First-principles data

crystal & system & functional & remark & quadrupole coupling C_Q of ⁷¹Ga [MHz] & field-gradient asymmetry η \\
\hline
am-InGaZnO4 & Ga atom (bonded to 4 O; 3.23 Å from the defect) at interstitial H (charge -1; as H on metal; nearest metals In at 1.9 Å, In at 2.0 Å, Ga at 3.2 Å, Ga at 3.3 Å and Ga at 3.4 Å) & DFT (r2SCAN) & such values missed their lab check; a learned potential made the glass; usually not the lowest form at this charge; includes a lasting rearrangement of the glass & 16.8 & 0.26 \\